Simulation summary

- monoclinic ordered CdS0.2Te0.8 (010) (space group #8), film 9.0 angstroms in thickness: DFT-LDA calculated Eg (direct) 1.349 eV